formula; space group; system; functional; remark; calculated minimum direct band gap [eV]; experimental value
HfTiO4; P-421m; (100) surface, 7.0 Å film; DFT (LDA); -; 2.757; -
wurtzite BeTe(11-20) surface; -; t_film = 4.0 Å; DFT-PBE; -; 2.896; bulk BeTe (F-43m): smallest direct gap 4.1 eV (298 K)
Ru2GaP(100) surface; P2_1, No. 4; t_film = 4.8 Å; DFT-HSE06; doubtful: the step to a band edge, which was taken from another method's bands, may not hold here; 0.429; -
tetragonal LaVO4(110) surface; I4_1/amd, No. 141; t_film = 7.9 Å; DFT-HSE06; -; 4.421; -
MgLiBi(110) surface; F-43m, No. 216; t_film = 7.0 Å; DFT-PBE; doubtful: the gap is so narrow that the bands may be crossed or inverted; 0.130; bulk MgLiBi (antifluorite type, F-43m): band gap 0.4 eV
ordered SnS1.5Se0.5; Pm, No. 6; -; PBE+D3(BJ); -; 1.078; -
GaAl2P2As(11-20) surface; P3m1, No. 156; t_film = 7.8 Å; HSE06@PBE; -; 2.170; -
ordered Sn0.25Si0.75(11-20) surface; R3m, No. 160; slab thickness 6.1 Å, H-passivated; DFT-HSE06; -; 2.119; -